First-principles data

formula  symmetry  method  remark  result
PbTiO3  C2/m  r2SCAN+rVV10  -  44 component of the elastic stiffness tensor in Voigt notation 29.9 GPa; 55 component of the elastic stiffness tensor in Voigt notation 50.8 GPa; 66 component of the elastic stiffness tensor in Voigt notation 58.5 GPa; 15 component of the elastic stiffness tensor in Voigt notation -42.8 GPa; 25 component of the elastic stiffness tensor in Voigt notation 14.4 GPa; 35 component of the elastic stiffness tensor in Voigt notation 5.4 GPa
monoclinic Zr₃Cu₄Al₂  C2/m, no. 12  DFT (r2SCAN)  -  11 component of the elastic stiffness tensor in Voigt notation 199 GPa; 12 component of the elastic stiffness tensor in Voigt notation 105 GPa; 13 component of the elastic stiffness tensor in Voigt notation 80.3 GPa; 22 component of the elastic stiffness tensor in Voigt notation 200 GPa; 23 component of the elastic stiffness tensor in Voigt notation 93.5 GPa; 33 component of the elastic stiffness tensor in Voigt notation 190 GPa
La6PtSe5  C2/m  r2SCAN+rVV10  -  44 component of the elastic stiffness tensor in Voigt notation 42.4 GPa; 55 component of the elastic stiffness tensor in Voigt notation 46.5 GPa; 66 component of the elastic stiffness tensor in Voigt notation 34.5 GPa; 15 component of the elastic stiffness tensor in Voigt notation -15.2 GPa; 25 component of the elastic stiffness tensor in Voigt notation 17.0 GPa; 35 component of the elastic stiffness tensor in Voigt notation 1.1 GPa
rhombohedral Ag₈SeF₆  R3̄, no. 148  DFT (r2SCAN)  elastically unstable  11 component of the elastic stiffness tensor in Voigt notation 76.9 GPa; 12 component of the elastic stiffness tensor in Voigt notation 70.1 GPa; 13 component of the elastic stiffness tensor in Voigt notation 64.3 GPa; 33 component of the elastic stiffness tensor in Voigt notation 67.4 GPa; 44 component of the elastic stiffness tensor in Voigt notation 1.5 GPa; 14 component of the elastic stiffness tensor in Voigt notation -1.0 GPa
monoclinic CsFeI₃  C2/c, no. 15  r2SCAN+U+rVV10  -  44 component of the elastic stiffness tensor in Voigt notation 2.4 GPa; 55 component of the elastic stiffness tensor in Voigt notation 2.3 GPa; 66 component of the elastic stiffness tensor in Voigt notation 9.6 GPa; 15 component of the elastic stiffness tensor in Voigt notation -0.5 GPa; 25 component of the elastic stiffness tensor in Voigt notation 0.2 GPa; 35 component of the elastic stiffness tensor in Voigt notation 1.9 GPa
rhombohedral CaPdF₆  R3̄, no. 148  DFT (r2SCAN)  -  11 component of the elastic stiffness tensor in Voigt notation 35.9 GPa; 12 component of the elastic stiffness tensor in Voigt notation 1.8 GPa; 13 component of the elastic stiffness tensor in Voigt notation 20.3 GPa; 33 component of the elastic stiffness tensor in Voigt notation 54.5 GPa; 44 component of the elastic stiffness tensor in Voigt notation 31.6 GPa; 14 component of the elastic stiffness tensor in Voigt notation -14.1 GPa
monoclinic Sr₂La₃PaN₆  C2/m, no. 12  DFT (r2SCAN)  -  44 component of the elastic stiffness tensor in Voigt notation 45.3 GPa; 55 component of the elastic stiffness tensor in Voigt notation 65.6 GPa; 66 component of the elastic stiffness tensor in Voigt notation 58.6 GPa; 15 component of the elastic stiffness tensor in Voigt notation 18.3 GPa; 25 component of the elastic stiffness tensor in Voigt notation -11.2 GPa; 35 component of the elastic stiffness tensor in Voigt notation 0.2 GPa
CuNbTe2  P21/m  DFT (r2SCAN)  -  44 component of the elastic stiffness tensor in Voigt notation 55.6 GPa; 55 component of the elastic stiffness tensor in Voigt notation 39.9 GPa; 66 component of the elastic stiffness tensor in Voigt notation 34.9 GPa; 15 component of the elastic stiffness tensor in Voigt notation 17.8 GPa; 25 component of the elastic stiffness tensor in Voigt notation 7.1 GPa; 35 component of the elastic stiffness tensor in Voigt notation 3.1 GPa
Hf2ZrNbN4  P2/m  DFT (r2SCAN)  -  44 component of the elastic stiffness tensor in Voigt notation 204 GPa; 55 component of the elastic stiffness tensor in Voigt notation 203 GPa; 66 component of the elastic stiffness tensor in Voigt notation 163 GPa; 15 component of the elastic stiffness tensor in Voigt notation -57.3 GPa; 25 component of the elastic stiffness tensor in Voigt notation 59.1 GPa; 35 component of the elastic stiffness tensor in Voigt notation 3.0 GPa
orthorhombic In₃GeO₆  Cmc2₁, no. 36  DFT (r2SCAN)  -  11 component of the elastic stiffness tensor in Voigt notation 202 GPa; 12 component of the elastic stiffness tensor in Voigt notation 118 GPa; 13 component of the elastic stiffness tensor in Voigt notation 92.2 GPa; 22 component of the elastic stiffness tensor in Voigt notation 229 GPa; 23 component of the elastic stiffness tensor in Voigt notation 102 GPa; 33 component of the elastic stiffness tensor in Voigt notation 238 GPa
rhombohedral Mg₃Zr₂  R3̄m, no. 166  DFT (r2SCAN)  -  11 component of the elastic stiffness tensor in Voigt notation 106 GPa; 12 component of the elastic stiffness tensor in Voigt notation 32.5 GPa; 13 component of the elastic stiffness tensor in Voigt notation 23.6 GPa; 33 component of the elastic stiffness tensor in Voigt notation 123 GPa; 44 component of the elastic stiffness tensor in Voigt notation 20.4 GPa; 14 component of the elastic stiffness tensor in Voigt notation -25.8 GPa
C12H28Cs2MgN12O22  P-1  r2SCAN+rVV10  -  45 component of the elastic stiffness tensor in Voigt notation 0.4 GPa; 46 component of the elastic stiffness tensor in Voigt notation -5.2 GPa; 56 component of the elastic stiffness tensor in Voigt notation -1.0 GPa
Y3Mg3Au2Ga  P-62m  DFT (r2SCAN)  -  11 component of the elastic stiffness tensor in Voigt notation 97.5 GPa; 12 component of the elastic stiffness tensor in Voigt notation 41.8 GPa; 13 component of the elastic stiffness tensor in Voigt notation 74.0 GPa; 33 component of the elastic stiffness tensor in Voigt notation 73.6 GPa; 44 component of the elastic stiffness tensor in Voigt notation 52.5 GPa
CuAlCOCl4  P-1  r2SCAN+rVV10  -  11 component of the elastic stiffness tensor in Voigt notation 42.2 GPa; 12 component of the elastic stiffness tensor in Voigt notation 5.5 GPa; 13 component of the elastic stiffness tensor in Voigt notation 3.6 GPa; 22 component of the elastic stiffness tensor in Voigt notation 21.2 GPa; 23 component of the elastic stiffness tensor in Voigt notation 7.1 GPa; 33 component of the elastic stiffness tensor in Voigt notation 22.4 GPa
hexagonal Ni₇Pd  P6̄m2, no. 187  DFT (r2SCAN)  -  11 component of the elastic stiffness tensor in Voigt notation 365 GPa; 12 component of the elastic stiffness tensor in Voigt notation 152 GPa; 13 component of the elastic stiffness tensor in Voigt notation 119 GPa; 33 component of the elastic stiffness tensor in Voigt notation 343 GPa; 44 component of the elastic stiffness tensor in Voigt notation 49.5 GPa
monoclinic Ca₂Ir₂ZnAl₃  Cm, no. 8  DFT (r2SCAN)  -  11 component of the elastic stiffness tensor in Voigt notation 87.8 GPa; 12 component of the elastic stiffness tensor in Voigt notation 20.2 GPa; 13 component of the elastic stiffness tensor in Voigt notation 26.9 GPa; 22 component of the elastic stiffness tensor in Voigt notation 112 GPa; 23 component of the elastic stiffness tensor in Voigt notation 70.5 GPa; 33 component of the elastic stiffness tensor in Voigt notation 115 GPa